Simulation summary

[PBEsol] BaTi2Sb2S (P4/mmm): E_f = -1.01 eV per atom
[r²SCAN+D3(BJ)] hexagonal PtNbS₂Se₂ (#187): E_f = -0.60 eV per atom
[PBE] Pb2ZrNbO6 (R3m): E_f = -2.21 eV per atom
[revPBE] monoclinic NiCo₇Ta₄ (#12) (remark: doubtful): E_f = -0.20 eV per atom
[PBE] rhombohedral In₃B₂PSb₄ (#160): E_f = 0.27 eV per atom
[PBE+D3] cubic SiSb₂ (#205): E_f = 0.25 eV per atom
[SevenNet-l3i5 (machine-learned potential)] TaNbC2 (Pmma): E_f = -0.49 eV per atom
[rVV10] NaSbSTe (Pmm2): E_f = -0.51 eV per atom